{"formula": "transition state of the gas-phase abstraction Co(tmeda)Cl2 + H → Co(CH3N(CH2)CH2CH2N(CH3)CH3)Cl2 + H2", "case": "triplet path; tmeda: tetramethylethylenediamine", "xc": "ωB97X-D3(BJ)", "remark": "spin-contaminated", "C-H distance (breaking bond) [Å]": 1.45, "Mayer bond order of the scissile carbon–hydrogen bond": 0.35, "H–H distance of the bond being formed [Å]": 1.04, "Mayer bond index of the incipient H–H bond": 0.34}
{"formula": "transition state of the gas-phase abstraction Ir(EtCp)(chd) + OH → Ir(cyclo[CH2CHCHCHCHCH])(EtCp) + H2O", "case": "doublet path; chd: 1,3-cyclohexadiene", "xc": "ωB97X-D3(BJ)", "C-H distance (breaking bond) [Å]": 1.41, "Mayer bond order of the scissile carbon–hydrogen bond": 0.49, "r_O–H (forming bond) [Å]": 1.20, "Mayer bond order of the forming O-H bond": 0.48}
{"formula": "pre-reaction complex of the gas-phase reaction Si(OCH₃)₃(CH₂CH₂CH₃) + Si(O)(OSiH₃)₃ → Si(OCH₃)₃(CH₂CH₂CH₂) + Si(OH)(OSiH₃)₃", "case": "doublet; second reactant: a molecular model of a non-bridging oxygen, which is an Si-O radical; surface modeled: silica", "xc": "ωB97X-D3(BJ)", "C–H distance (bond broken in the reaction) [Å]": 1.10, "C-H Mayer bond order (bond broken by the reaction)": 0.97, "d(O–H) for the bond formed by the reaction [Å]": 5.12, "O-H MBO (bond formed on reaction)": 0.00}
{"formula": "the reactant complex of the gas-phase reaction CH3CH2OH + Si(O)(OSiH3)3 → CH2CH2OH + Si(OH)(OSiH3)3", "case": "doublet; second reactant: a molecular model of a non-bridging oxygen, which is an Si-O radical; surface modeled: silica", "xc": "ωB97X-D3(BJ)", "C–H distance (bond broken in the reaction) [Å]": 1.10, "C-H Mayer bond order (bond broken by the reaction)": 0.96, "d(O–H) for the bond formed by the reaction [Å]": 2.77, "O-H MBO (bond formed on reaction)": 0.00}
{"formula": "the gas-phase abstraction Ir(acac)(cod) + H → Ir(CH3C(O)CHC(CH2)O)(cod) + H2", "case": "acac: acetylacetonate, cod: 1,5-cyclooctadiene", "xc": "ωB97X-D3(BJ)", "length of the first reactant's carbon–hydrogen bond undergoing reaction [Å]": 1.10, "Mayer bond order (MBO) of the reactive C–H bond in the first reactant": 0.95, "q_Hirshfeld(Ir) in the first reactant [e]": 0.20, "Hirshfeld charge q(C) at the first reactant's reaction site [e]": -0.11}
{"formula": "the gas-phase abstraction Ir(EtCp)(cod) + CH3 → Ir(cyclo[C(CHCH3)CHCHCHCH])(cod) + CH4", "case": "cod: 1,5-cyclooctadiene", "xc": "ωB97X-D3(BJ)", "length of the first reactant's carbon–hydrogen bond undergoing reaction [Å]": 1.10, "Mayer bond order (MBO) of the reactive C–H bond in the first reactant": 0.93, "q_Hirshfeld(Ir) in the first reactant [e]": 0.19, "Hirshfeld charge q(C) at the first reactant's reaction site [e]": -0.07}
{"formula": "product complex that precedes separation into CH₃CHOH and Si(OH)(OSiH₃)₃ in the vapor-phase CH₃CH₂OH + Si(O)(OSiH₃)₃ reaction", "case": "doublet; second reactant: a molecular model of a non-bridging oxygen, which is an Si-O radical; surface modeled: silica", "xc": "ωB97X-D3(BJ)", "C–H distance (bond broken in the reaction) [Å]": 2.17, "C-H Mayer bond order (bond broken by the reaction)": 0.12, "d(O–H) for the bond formed by the reaction [Å]": 0.97, "O-H MBO (bond formed on reaction)": 0.88}
{"formula": "abstraction Zn(CH₃)₂(g) + OH(g) → Zn(CH₂)(CH₃)(g) + H₂O(g)", "xc": "ωB97X-D3(BJ)", "length of the first reactant's carbon–hydrogen bond undergoing reaction [Å]": 1.10, "Mayer bond order (MBO) of the reactive C–H bond in the first reactant": 0.96, "q_Hirshfeld(Zn) in the first reactant [e]": 0.48, "Hirshfeld charge q(C) at the first reactant's reaction site [e]": -0.32}